Computed values

* splitting of surface-bound HI into surface-bound H and I on (112)-oriented, Si-terminated tetragonal WSi$_2$ predosed with oxygen to a surface density of 14.5 atoms/nm², A = 1.24 nm²: harmonic transition-state theory on rev-vdW-DF2 (remark: this method missed its lab check on clean surfaces' barriers; the surface itself rearranges; the layer rearranges into a lower form than its reference; the layer has a lower arrangement that the search missed; the barrier may be too high, as the path starts above the reactants' lowest state; the layer rearranges into a higher form than its reference, and a lower one may exist; may include a further rebuilding of the surface) log10 of the reverse rate constant in s⁻¹ at 300 °C, per site at unit coverages -10.0
* CHC* → CH* + C* on the Si/Ti-terminated C54-TiSi$_2$(131) surface (a < b < c): harmonic transition-state theory on r²SCAN+rVV10//rev-vdW-DF2 (remark: the same calculation in rev-vdW-DF2 missed its lab check on barriers; the surface itself rearranges) log10 of the reverse rate constant in s⁻¹ at 300 °C, per site at unit coverages 0.3
* reaction TaCp2(NH)* → TaCp2N* + H* on N-terminated ε-TaN(10-11): harmonic transition-state theory on rev-vdW-DF2 (remark: this method missed its lab check on barriers; an adsorbate's ring lies on the surface, and has nearly left its metal) log10 of the reverse rate constant in s⁻¹ at 300 °C, per site at unit coverages -4.7
* elementary step CH$_2$CCHNH* → CH$_2$CCHN* + H* on the Al/Cu-terminated θ-CuAl$_2$(101) surface: harmonic transition-state theory on optB88-vdW//rev-vdW-DF2 (remark: the same calculation in rev-vdW-DF2 missed its lab check on barriers; the surface itself rearranges) log10 of the reverse rate constant in s⁻¹ at 300 °C, per site at unit coverages -0.6
* reaction cyclo[C(CH3)(NCH3)N(CH3)SiH2]* → SiH2C(CH3)(NCH3)2* on Ni/Si-terminated NiSi(010) (axes b < a < c): harmonic transition-state theory on optB88-vdW//rev-vdW-DF2 (remark: the same calculation in rev-vdW-DF2 missed its lab check on barriers; the barrier may be far too high, as the path may not begin at the reactant's lowest pose; only an estimate, as no saddle converged) log10 of the reverse rate coefficient in s⁻¹ at 300 °C 4.3
* reaction of adsorbed Al(CH$_3$)$_3$ with adsorbed MoO$_2$I$_2$ to form adsorbed Al(CH$_3$)$_3$I and MoO$_2$I on Mo(111): harmonic transition-state theory on optB88-vdW//rev-vdW-DF2 (remark: the same calculation in rev-vdW-DF2 missed its lab check on barriers; a pose with a barely broken bond is lower; the barrier may be far too high, as the path may not begin at the reactant's lowest pose; only an estimate, as no saddle converged; further bonds break past the saddle) log10 of the reverse rate constant in s⁻¹ at 300 °C, per site at unit coverages -0.1
* Mo(NH$_3$)I$_2$(ad) → Mo(NH$_2$)I$_2$(ad) + H(ad) on β-Mo$_2$N(001) (Mo/N-terminated): harmonic transition-state theory on optB88-vdW//rev-vdW-DF2 (remark: the same calculation in rev-vdW-DF2 missed its lab check on barriers; the program warned about an electronic state; the barrier may be too low, as DFT didn't follow the whole path) log10 of the reverse rate constant in s⁻¹ at 300 °C, per site at unit coverages -2.0
* cleavage of one Cl atom from adsorbed SiH$_2$Cl$_2$ to form SiH$_2$Cl* and Cl* on the Sc/Si termination of ScSi(010) (axes chosen so that c < a < b): harmonic transition-state theory on rev-vdW-DF2 (remark: this method missed its lab check on barriers; it probably has a faster way to split; no saddle was found on the path) log10 of the reverse rate constant in s⁻¹ at 300 °C, per site at unit coverages 5.5
* dissociation of adsorbed HCOOH into adsorbed CHOH and O on CH$_2$CHCH$_2$-precovered Ru(0001) (2.9 CH$_2$CHCH$_2$ per nm²), A = 1.02 nm²: harmonic transition-state theory on RPBE//rev-vdW-DF2 (remark: an adsorbed state may be short-lived) log10 of the reverse rate constant in s⁻¹ at 300 °C, per site at unit coverages 4.7
* the reaction SiI3N(CH3)2* → N(CH3)2* + SiI3* on Si-terminated hexagonal MoSi2(10-11): harmonic transition-state theory on r²SCAN+rVV10//rev-vdW-DF2 (remark: the same calculation in rev-vdW-DF2 missed its lab check on barriers; the surface itself rearranges; an adsorbate has partly split) log10 of the reverse rate constant in s⁻¹ at 300 °C, per site at unit coverages -11.5
* cleavage of adsorbed Si$_2$H$_6$ to adsorbed SiH$_3$SiH$_2$ plus adsorbed H on Ru/Si-terminated CsCl-type RuSi(110) precovered to 2.1 tmm per nm², 0.97 nm² cell, tmm: trimethylenemethane: harmonic transition-state theory on optB88-vdW//rev-vdW-DF2 (remark: the same calculation in rev-vdW-DF2 missed its lab check on clean surfaces' barriers; a bond is so stretched that an adsorbate may be little more than its pieces) log10 of the reverse rate constant in s⁻¹ at 300 °C, per site at unit coverages 6.2
* Al(CH$_3$)$_2$Cl* + Ti(CH$_3$)Cl$_3$* → Al(CH$_3$)$_2$Cl$_2$* + Ti(CH$_3$)Cl$_2$* on Al$_3$Ti(110) (Al termination): harmonic transition-state theory on RPBE//rev-vdW-DF2 (remark: further bonds break past the saddle) log10 of the reverse rate constant in s⁻¹ at 300 °C, per site at unit coverages 2.8